[DFT (PBEsol)] Hf3InN in Pmmm: D(E) averaged from about 0.2 eV below to about 0.2 eV above E_F = 0.648 states/eV per atom, direction-averaged ω_p = 3.468 eV, (ρλ)_avg over directions = 15.62 10⁻¹⁶ Ω m²
[HSE12s] tetragonal AgAu2Zn in P4/mmm: D(E) averaged from about 0.2 eV below to about 0.2 eV above E_F = 0.235 states/eV per atom, avg. Fermi velocity v_F = 12.80 10⁵ m/s
[LDA (VWN)] rhombohedral CGa3 in R-3m, on the lattice of Al3C: D(E) averaged from about 0.2 eV below to about 0.2 eV above E_F = 0.319 states/eV per atom, avg. Fermi velocity v_F = 8.824 10⁵ m/s
[TPSS] hexagonal CuPd2 in P63/mmc: D(E) averaged from about 0.2 eV below to about 0.2 eV above E_F = 1.064 states/eV per atom
[vdW-DF3-opt2] Heusler TiFe2Sn in Fm-3m: D(E) averaged from about 0.2 eV below to about 0.2 eV above E_F = 0.278 states/eV per atom, avg. Fermi velocity v_F = 1.540 10⁵ m/s
[WC] ScAgPb in F-43m: D(E) averaged from about 0.2 eV below to about 0.2 eV above E_F = 0.170 states/eV per atom, avg. Fermi velocity v_F = 3.546 10⁵ m/s
[BEEF-vdW] tetragonal C5Si3Zr2 in I-4m2, on the lattice of Ti2Si3C5: D(E) averaged from about 0.2 eV below to about 0.2 eV above E_F = 0.104 states/eV per atom
[AM05] V4GaGe in P4/mmm, +1% biaxial strain in the (001) plane: D(E) averaged from about 0.2 eV below to about 0.2 eV above E_F = 0.797 states/eV per atom, E_strain = 2.755 meV atom⁻¹, mean in-plane stress (negative in compression) = 3.335 GPa
[HSEsol] BaZnGe in P63/mmc, +2.4% biaxial strain in the (0001) plane: D(E) averaged from about 0.2 eV below to about 0.2 eV above E_F = 0.078 states/eV per atom, E_strain = 9.942 meV atom⁻¹, mean in-plane stress (negative in compression) = 2.416 GPa
[DFT-LDA] cubic AgAuSn in F-43m: D(E) averaged from about 0.2 eV below to about 0.2 eV above E_F = 0.379 states/eV per atom, avg. Fermi velocity v_F = 10.72 10⁵ m/s
[HSE06 hybrid DFT] orthorhombic AsCo4Ge3La2 in Amm2: D(E) averaged from about 0.2 eV below to about 0.2 eV above E_F = 0.166 states/eV per atom, spin polarisation of the electronic states near the Fermi level = 54.44 %, maximum local spin moment = 1.858 μB
[HSEsol+SOC] tetragonal C4TiV4 in I4/m: D(E) averaged from about 0.2 eV below to about 0.2 eV above E_F = 0.393 states/eV per atom